{"formula": "HCHO* → HCO* + H* on Ru(0001) precovered with 9.8 CO/nm²", "case": "periodic surface cell of 1.02 square nanometres", "xc": "harmonic transition-state theory on optB88-vdW//rev-vdW-DF2", "remark": "the same calculation in rev-vdW-DF2 missed its lab check on clean surfaces' barriers", "log10(kf/s⁻¹) at 200 °C": 8.0, "log10(kf/s⁻¹) at 300 °C": 8.7, "log10(kf/s⁻¹) at 400 °C": 9.2, "log10(k_rev/s⁻¹) at 300 °C, per site at unit coverages": 5.9}
{"formula": "reaction Ir(C2H4)2(Cp)* → Ir(C2H4)(Cp)* + C2H4* on Ir(111) precovered with 3.7 NH per nm²", "case": "periodic surface cell of 1.61 square nanometres", "xc": "harmonic transition-state theory on rev-vdW-DF2", "remark": "this method missed its lab check on clean surfaces' barriers; the layer has a lower arrangement that the search missed; the search may have missed a lower arrangement of the layer; a lower path, on which other bonds change too, may exist; DFT didn't follow the whole path; may be too fast, as any rise to the separated fragments isn't counted", "log10(kf/s⁻¹) at 200 °C": -7.5, "log10(kf/s⁻¹) at 300 °C": -4.1, "log10(kf/s⁻¹) at 400 °C": -1.8, "log10(reaction probability per collision from the gas) at 300 °C, site blocking by the layer ignored": -14.0}